Computed values

| compound | symmetry | case | method | result |
|---|---|---|---|---|
| orthorhombic In3AlPAs3 | Pmm2, orthorhombic | at 4 GPa | r²SCAN+SOC | calculated band gap E_g 1.0 eV |
| trigonal Pb2Hg4STe5 | P3m1, trigonal | on the lattice of Cd2Hg4STe5 | PBEsol | calculated band gap E_g 0.0 eV |
| monoclinic TiSnSe4 | C2/m, monoclinic | -1.2% biaxial strain in the (100) plane | LDA | electronic DOS in a window of about ±0.2 eV centered on the Fermi energy 0.389 states/eV per atom; strain energy E_s 1.799 meV/atom; average of the two in-plane principal stresses (tension taken as positive) -1.180 GPa |
| MnFePt2 | I-4m2 | - | AM05 | volume per atom 14 Å^3/atom |
| orthorhombic P4Se3 | Pnma, orthorhombic | on the lattice of As4Se3 | HSE06+D3(BJ) | calculated minimum vertical band gap 2.371 eV |
| Lu3Ag2Al | P-3m1 | - | LAK | electronic DOS in a window of about ±0.2 eV centered on the Fermi energy 0.577 states/eV per atom |
| cubic LiBC4As4 | P-43m, cubic | - | r²SCAN | volume per atom 31 Å^3/atom |
| triclinic In2GaAlSb3As | P1, triclinic | +1% biaxial strain in the (001) plane | HSE06 | calculated minimum vertical band gap 0.698 eV; strain energy E_s 1.466 meV/atom; average of the two in-plane principal stresses (tension taken as positive) 0.833 GPa |